Simulation summary

When monoclinic Rb2GeW3O12 (C2) is calculated with r²SCAN shifted to the HSE06 gap, the refractive index extrapolated to infinite wavelength is 2.03, the high-frequency dielectric constant is 4.13, the RI at 589 nm is 2.09, the zero-frequency electronic birefringence Δn(0) is 0.079, the Δn(589 nm) is 0.089 and the Abbe's number is 23.
We ran r²SCAN+rVV10 shifted to the HSE06 gap on orthorhombic BiO(IO3) (Pca2_1) and found that its refractive index extrapolated to infinite wavelength is 2.28, its high-frequency dielectric constant is 5.20, its RI at 589 nm is 2.36, its zero-frequency electronic birefringence Δn(0) is 0.084, its Δn(589 nm) is 0.095 and its Abbe's number is 21.
We ran r²SCAN shifted to the HSE06 gap on tetragonal AgCu2VSe4 (P-42m) and found that its refractive index extrapolated to infinite wavelength is 2.74, its high-frequency dielectric constant is 7.51, its RI at 589 nm is 3.56, its zero-frequency electronic birefringence Δn(0) is 0.125, its Δn(589 nm) is 0.349 and its photon energy at which the direct absorption coefficient reaches 1 μm⁻¹ is 2.09 eV.
When tetragonal SrHg2F8 (I422) is calculated with r²SCAN shifted to the HSE06 gap, the refractive index extrapolated to infinite wavelength is 1.72, the high-frequency dielectric constant is 2.95, the RI at 589 nm is 1.83, the zero-frequency electronic birefringence Δn(0) is 0.103, the Δn(589 nm) is 0.177 and the photon energy at which the direct absorption coefficient reaches 1 μm⁻¹ is 2.37 eV.
When tetragonal PbZrO3 (I4/mcm) is calculated with r²SCAN shifted to the HSE06 gap + spin-orbit coupling, the refractive index extrapolated to infinite wavelength is 2.44, the high-frequency dielectric constant is 5.94, the RI at 589 nm is 2.56, the zero-frequency electronic birefringence Δn(0) is 0.038, the Δn(589 nm) is 0.031 and the Abbe's number is 15. When PbZrO3 (Pbam) is measured, the refractive index is 2.2 (at 589 nm, greatest principal value) and the electronic permittivity is 4.8.
When monoclinic Rb3LaCe2Te6 (C2/m) is calculated with r²SCAN+rVV10 shifted to the HSE06 gap, the refractive index extrapolated to infinite wavelength is 2.23, the high-frequency dielectric constant is 4.95, the RI at 589 nm is 2.34, the zero-frequency electronic birefringence Δn(0) is 0.117, the Δn(589 nm) is 0.152 and the photon energy at which the direct absorption coefficient reaches 1 μm⁻¹ is 3.59 eV.
We ran r²SCAN+rVV10 shifted to the HSE06 gap on orthorhombic USCl3 (Imma) and found that its refractive index extrapolated to infinite wavelength is 2.15, its high-frequency dielectric constant is 4.64, its RI at 589 nm is 2.34, its zero-frequency electronic birefringence Δn(0) is 0.351, its Δn(589 nm) is 0.501 and its photon energy at which the direct absorption coefficient reaches 1 μm⁻¹ is 2.43 eV.
We ran r²SCAN+rVV10 shifted to the HSE06 gap on triclinic CoH4C6O3 (P-1) and found that its refractive index extrapolated to infinite wavelength is 1.84, its high-frequency dielectric constant is 3.37, its RI at 589 nm is 1.89, its zero-frequency electronic birefringence Δn(0) is 0.066, its Δn(589 nm) is 0.091 and its Abbe's number is 21.
When monoclinic Y2Ag3BiS6 (C2/m) is calculated with r²SCAN shifted to the HSE06 gap, the refractive index extrapolated to infinite wavelength is 2.92, the high-frequency dielectric constant is 8.54, the RI at 589 nm is 3.28, the zero-frequency electronic birefringence Δn(0) is 0.157, the Δn(589 nm) is 0.241 and the photon energy at which the direct absorption coefficient reaches 1 μm⁻¹ is 2.63 eV.
We ran r²SCAN+rVV10 shifted to the HSE06 gap on orthorhombic Ca3BiTe (Cmce) and found that its refractive index extrapolated to infinite wavelength is 3.21, its high-frequency dielectric constant is 10.3, its RI at 589 nm is 3.34, its zero-frequency electronic birefringence Δn(0) is 0.060, its Δn(589 nm) is 0.524 and its photon energy at which the direct absorption coefficient reaches 1 μm⁻¹ is 0.92 eV.
We ran r²SCAN shifted to the HSE06 gap on augelite (Al2(PO4)(OH)3) and found that its refractive index extrapolated to infinite wavelength is 1.55, its high-frequency dielectric constant is 2.41, its RI at 589 nm is 1.56, its zero-frequency electronic birefringence Δn(0) is 0.020, its Δn(589 nm) is 0.020 and its Abbe's number is 93. In experiments on it, the refractive index is 1.576 (augelite, at 589 nm, single listed value) and the size of the birefringence is 0.014 (augelite, single crystal, at 589 nm).
When monoclinic KHg5Cl11 (C2/m) is calculated with r²SCAN+rVV10 shifted to the HSE06 gap, the refractive index extrapolated to infinite wavelength is 1.91, the high-frequency dielectric constant is 3.65, the RI at 589 nm is 1.96, the zero-frequency electronic birefringence Δn(0) is 0.257, the Δn(589 nm) is 0.279 and the Abbe's number is 28.
We ran r²SCAN+rVV10 shifted to the HSE06 gap on orthorhombic Na2CaMgBi2 (Pmc2_1) and found that its refractive index extrapolated to infinite wavelength is 3.35, its high-frequency dielectric constant is 11.2, its RI at 589 nm is 4.23, its zero-frequency electronic birefringence Δn(0) is 0.108, its Δn(589 nm) is 0.203 and its photon energy at which the direct absorption coefficient reaches 1 μm⁻¹ is 0.87 eV.
We ran r²SCAN+U shifted to the HSE06 gap on rhombohedral Ti3V2Sb(PO4)6 (R3) and found that its refractive index extrapolated to infinite wavelength is 1.91, its high-frequency dielectric constant is 3.64, its RI at 589 nm is 2.01, its zero-frequency electronic birefringence Δn(0) is 0.052, its Δn(589 nm) is 0.315 and its photon energy at which the direct absorption coefficient reaches 1 μm⁻¹ is 1.67 eV.
When trigonal Na2Ta2SeS3 (P3m1) is calculated with r²SCAN shifted to the HSE06 gap, the refractive index extrapolated to infinite wavelength is 3.19, the high-frequency dielectric constant is 10.2, the RI at 589 nm is 4.37, the zero-frequency electronic birefringence Δn(0) is 0.749, the Δn(589 nm) is 1.760 and the photon energy at which the direct absorption coefficient reaches 1 μm⁻¹ is 1.80 eV.
We ran r²SCAN shifted to the HSE06 gap on orthorhombic Sr2ZnF6 (Cmce) and found that its refractive index extrapolated to infinite wavelength is 1.49, its high-frequency dielectric constant is 2.22, its RI at 589 nm is 1.50, its zero-frequency electronic birefringence Δn(0) is 0.018, its Δn(589 nm) is 0.018 and its Abbe's number is 100.